## Li$_5$AsO (space group #11)
r2SCAN+rVV10 results
D$_{calc}$: 2.45 g/cc
ΔE vs. competing phases: 29 meV per atom
cohesion energy: 3.30 eV atom⁻¹

## NbRuWTe6 (space group P21)
r2SCAN+rVV10 results
remark: the magnetic order is undecided
max. atomic moment: 0.36 Bohr magnetons
μ$_{0M}$: 0.00 T
spin polarization ratio at the Fermi energy (absolute value): 0.00 %
energy of the lowest non-ferromagnetic order relative to the ferromagnetic state: -2 meV per magnetic atom

## OsTiScO$_6$ (space group #149)
r2SCAN+U results
net spin moment: 0.0 μ_B/atom

## GaFe$_2$Sm$_5$(100) surface (space group #140)
r2SCAN results
work function: 2.8 eV

## Al$_3$C$_2$ (space group #12)
r2SCAN results
D$_{calc}$: 2.84 g/cc
ΔE vs. competing phases: 130 meV per atom
cohesion energy: 5.28 eV atom⁻¹
DOS at E$_F$: 0.06 per eV per atom

## Au$_2$BaSiS$_4$ (space group #23)
r2SCAN results
net spin moment: 0.0 μ_B/atom

## AgPd$_3$H$_4$ (space group #225)
r2SCAN results
K$_0$: 132 GPa

## CoCeB$_4$ (space group #139)
r2SCAN results
D$_{calc}$: 6.56 g/cc
ΔE vs. competing phases: -17 meV per atom
cohesion energy: 6.17 eV atom⁻¹
DOS at E$_F$: 0.48 per eV per atom

## TaMgSbO$_6$ (space group #143)
r2SCAN+rVV10 results
E$_{form}$: -2.6 eV atom⁻¹

## MnAg$_2$Se$_3$S (space group #194)
r2SCAN+rVV10 results
mean atomic volume: 22 Å³ per atom

## CrY$_6$Ge (space group #38)
r2SCAN results
mean atomic volume: 29 Å³ per atom

## ZrFe3Co8Al4 (space group P4/mmm), (001) surface
r2SCAN results
surface energy γ: 2.4 J/m^2

## Cu$_3$LaSb$_2$ (space group #129)
r2SCAN+rVV10 results
E$_{form}$: -0.5 eV atom⁻¹

## Tc$_2$LaKO$_6$ (space group #155)
r2SCAN results
net spin moment: 0.0 μ_B/atom

## LuFeO3 (space group R3c)
r2SCAN+U results
D$_{calc}$: 8.01 g/cc
ΔE vs. competing phases: 38 meV per atom
lab value: LuFeO3 (Pnma): density = 8.46 g/cm³ (single crystal, X-ray density, X-ray diffraction)

## AlNbIrTe5 (space group P21/m)
r2SCAN+rVV10 results
E$_{form}$: -0.5 eV atom⁻¹

## AlGa$_6$As$_7$ (space group #146)
r2SCAN results
E$_{form}$: -0.5 eV atom⁻¹

## K$_4$UO$_{11}$C$_3$ (space group #15)
HSE06 results
E$_{form}$: -2.2 eV atom⁻¹

## VNb$_2$O$_5$ (space group #12)
r2SCAN+U results
computed E$_g$ (direct): 0.44 eV

## InPd$_4$Mn$_3$ (space group #51)
r2SCAN results
modulus of elasticity in shear: 55 GPa
modulus of elasticity: 146 GPa

## CrTaTi (space group #74)
r2SCAN results
E$_{form}$: 0.2 eV atom⁻¹

## MnScThO5 (space group Pnma)
r2SCAN+U results
remark: the magnetic order is undecided
max. atomic moment: 3.21 Bohr magnetons
μ$_{0M}$: 0.00 T
energy of the lowest non-ferromagnetic order relative to the ferromagnetic state: 0.0 meV per magnetic atom

## Ni$_3$GeS$_5$ (space group #166)
r2SCAN+rVV10 results
D$_{calc}$: 4.65 g/cc
ΔE vs. competing phases: 15 meV per atom
cohesion energy: 4.26 eV atom⁻¹

## Ca$_2$GeSiO$_6$ (space group #14)
r2SCAN results
mean atomic volume: 10 Å³ per atom

## Y2AgNiO5 (space group P21/c)
r2SCAN+U results
E$_{form}$: -2.5 eV atom⁻¹

## VBSeS$_3$ (space group #12)
r2SCAN+rVV10 results
mean atomic volume: 18 Å³ per atom

## Rh$_3$WAs$_5$ (space group #4)
r2SCAN+rVV10 results
mean atomic volume: 16 Å³ per atom

## Ga$_2$B (space group #12)
r2SCAN results
E$_{form}$: 0.1 eV atom⁻¹

## rhombohedral silver bismuth selenide(10$\bar{1}$4) surface
r2SCAN+rVV10 results
surface energy γ: 0.5 J/m^2

## Ti$_4$Y$_2$Ba$_4$O$_{15}$ (space group #146)
r2SCAN results
mean atomic volume: 13 Å³ per atom

## La2Zn2S5 (space group Pbam), no spin
r2SCAN+rVV10 results
mean atomic volume: 21 Å³ per atom

## cadmium selenate(021) surface (space group #63)
r2SCAN+rVV10 results
VBM depth below vacuum: 8.0 eV